Calculated properties

Ti4GaAlN2 in P-6m2, #187 | DFT-PBEsol | average DOS within approximately ±0.2 eV of the Fermi level 0.432 states/eV per atom | G_H 122.8 GPa | aggregate Young's modulus Y (VRH) 296.7 GPa | second-order elastic constant C11 328.4 GPa | second-order elastic constant C12 81.13 GPa | second-order elastic constant C13 99.54 GPa
CdCo2P2 in I4/mmm, #139, +1.5% isotropic strain within the (100) plane | DFT-r2SCAN | average DOS within approximately ±0.2 eV of the Fermi level 0.615 states/eV per atom | E_strain 4.632 meV per atom | average in-plane stress (σ_xx + σ_yy)/2 (tensile > 0) 3.682 GPa
CoCuPd8 in Cmmm, at 3 GPa | DFT (LDA) | average DOS within approximately ±0.2 eV of the Fermi level 1.674 states/eV per atom | spin polarisation near the Fermi level -34.12 % | largest single-site spin moment (m_max) 2.011 μ_B
TiRhAg in C2/c, #15 | vdW-DF-C09 | average DOS within approximately ±0.2 eV of the Fermi level 0.518 states/eV per atom
Mo3Nb3Pt2 in R32 | DFT-r2SCAN (remark: doubtful: the average over energy may be far from the value at the Fermi level itself, and can even change the other way) | average DOS within approximately ±0.2 eV of the Fermi level 1.088 states/eV per atom
PtB in P63/mmc | vdW-DF3-opt1 | average DOS within approximately ±0.2 eV of the Fermi level 0.469 states/eV per atom | average v_F 5.555 10⁵ m/s
ZrIr2Ga in I4/mmm, #139, at the lattice parameters of TiIr2Ga | DFT-PBEsol | average DOS within approximately ±0.2 eV of the Fermi level 0.225 states/eV per atom | average v_F 8.660 10⁵ m/s | direction-averaged Drude plasma frequency 5.750 eV | intraband plasma frequency ω_p (E ∥ ab) 2.572 eV | Drude plasma energy ħω_p along the c axis 9.271 eV | bulk resistivity × MFP, directional mean 13.54 10⁻¹⁶ Ω m²
V3CuN in Pm-3m, #221, at the lattice parameters of Co3CuN | DFT-PBEsol | average DOS within approximately ±0.2 eV of the Fermi level 0.842 states/eV per atom
LaHfCu2 in P4/mmm, #123 | HISS | average DOS within approximately ±0.2 eV of the Fermi level 0.762 states/eV per atom | average v_F 4.605 10⁵ m/s
VPd2Pt in P4/mmm, #123 | HISS | average DOS within approximately ±0.2 eV of the Fermi level 0.392 states/eV per atom | spin polarisation near the Fermi level 12.70 % | largest single-site spin moment (m_max) 1.917 μ_B
Zr3Mo in P4/nmm, #129 | DFT-PBEsol (remark: doubtful) | average DOS within approximately ±0.2 eV of the Fermi level 1.484 states/eV per atom
MoAlSi in Fdd2, on the lattice of TaAlSi | DFT-r2SCAN | average DOS within approximately ±0.2 eV of the Fermi level 0.650 states/eV per atom | direction-averaged Drude plasma frequency 3.325 eV | bulk resistivity × MFP, directional mean 15.40 10⁻¹⁶ Ω m²
Ti3Zn2Ga in P-3m1, #164, at the lattice parameters of Sc3Zn2Ga | r2SCAN+SOC | average DOS within approximately ±0.2 eV of the Fermi level 0.909 states/eV per atom
TiNiGe in P-6m2, #187, at the lattice parameters of TiIrGe | AM05 | average DOS within approximately ±0.2 eV of the Fermi level 0.745 states/eV per atom | average v_F 2.498 10⁵ m/s
CoWF6 in R-3 | DFT-PBEsol | average DOS within approximately ±0.2 eV of the Fermi level 0.735 states/eV per atom | spin polarisation near the Fermi level -100 % | G_H 18.78 GPa | aggregate Young's modulus Y (VRH) 41.44 GPa | second-order elastic constant C11 36.77 GPa | second-order elastic constant C12 -8.52 GPa
SrAu2Ga in R-3m, #166 | DFT-PBEsol | average DOS within approximately ±0.2 eV of the Fermi level 0.439 states/eV per atom | average v_F 8.253 10⁵ m/s | G_H 24.35 GPa | aggregate Young's modulus Y (VRH) 64.58 GPa | second-order elastic constant C11 119.2 GPa | second-order elastic constant C12 60.76 GPa
AuInSb2 in P4/mmm, #123 | N12 | average DOS within approximately ±0.2 eV of the Fermi level 0.512 states/eV per atom | second-order elastic constant C11 42.98 GPa | second-order elastic constant C12 63.22 GPa | second-order elastic constant C13 45.16 GPa | second-order elastic constant C33 46.65 GPa | second-order elastic constant C44 16.74 GPa
VNbMoP3 in R3, #146, +0.8% isotropic strain within the (0001) plane | DFT-r2SCAN | average DOS within approximately ±0.2 eV of the Fermi level 0.484 states/eV per atom | E_strain 1.484 meV per atom | average in-plane stress (σ_xx + σ_yy)/2 (tensile > 0) 2.188 GPa
Ta2W3Nb2 in R-3m, #166 | DFT-HSE06 | average DOS within approximately ±0.2 eV of the Fermi level 0.715 states/eV per atom
V3Zn in Pm-3n, #223 | AM05 | average DOS within approximately ±0.2 eV of the Fermi level 1.853 states/eV per atom
RbLiHgF6 in P312 | DFT-PBEsol | average DOS within approximately ±0.2 eV of the Fermi level 1.114 states/eV per atom
HfZrSnC in P6_3mc, #186 | DFT-r2SCAN | average DOS within approximately ±0.2 eV of the Fermi level 0.372 states/eV per atom
Sc3Mn2Pd in P4/mmm | DFT-PBEsol | average DOS within approximately ±0.2 eV of the Fermi level 0.997 states/eV per atom | spin polarisation near the Fermi level -56.69 % | G_H 41.51 GPa | aggregate Young's modulus Y (VRH) 107.4 GPa | second-order elastic constant C11 117.0 GPa | second-order elastic constant C12 47.89 GPa
CuAl2-type Ta2Ni in I4/mcm, #140, -1.5% isotropic strain within the (001) plane | r2SCAN+SOC | average DOS within approximately ±0.2 eV of the Fermi level 0.894 states/eV per atom | E_strain 10.34 meV per atom | average in-plane stress (σ_xx + σ_yy)/2 (tensile > 0) -7.266 GPa
V3S2 in I4/mmm, #139 | DFT (LDA) | average DOS within approximately ±0.2 eV of the Fermi level 0.663 states/eV per atom
Cu2PdZn4 in I4/mmm, #139, at the lattice parameters of Ir2PdZn4 | BEEF-vdW | average DOS within approximately ±0.2 eV of the Fermi level 0.393 states/eV per atom
Pt3Te5Se in R3, #146 | rVV10 (remark: doubtful) | average DOS within approximately ±0.2 eV of the Fermi level 0.445 states/eV per atom
Y2Al in I4/mcm, #140 | DFT (LDA) | average DOS within approximately ±0.2 eV of the Fermi level 1.636 states/eV per atom
LaAgZn2 in F-43m | MS-B86bl | average DOS within approximately ±0.2 eV of the Fermi level 0.436 states/eV per atom | average v_F 5.063 10⁵ m/s
YZr2Cu in P4mm, #99 | DFT-r2SCAN | average DOS within approximately ±0.2 eV of the Fermi level 0.977 states/eV per atom | average v_F 2.418 10⁵ m/s | direction-averaged Drude plasma frequency 3.120 eV | intraband plasma frequency ω_p (E ∥ ab) 3.537 eV | bulk resistivity × MFP, directional mean 16.18 10⁻¹⁶ Ω m² | in-plane ρ_0 × λ (⊥ c) 12.54 10⁻¹⁶ Ω m²
Zr5Li in P4/mmm, #123 | WC | average DOS within approximately ±0.2 eV of the Fermi level 1.179 states/eV per atom
MgScZn2 in Fm-3m, #225 | DFT-PBEsol | average DOS within approximately ±0.2 eV of the Fermi level 0.362 states/eV per atom | average v_F 7.039 10⁵ m/s | direction-averaged Drude plasma frequency 5.522 eV | bulk resistivity × MFP, directional mean 12.25 10⁻¹⁶ Ω m²